DFT results

Compound & Space group & Case & Theory & Net moment [μB/atom] \\
\hline
TaCo$_5$ & P$\bar{6}$2m & lattice parameters set to TaCu$_5$ values & DFT (r2SCAN) & 1.18 \\
α-TeVO$_4$ & P2$_1$/c & - & SCAN & 0.17 \\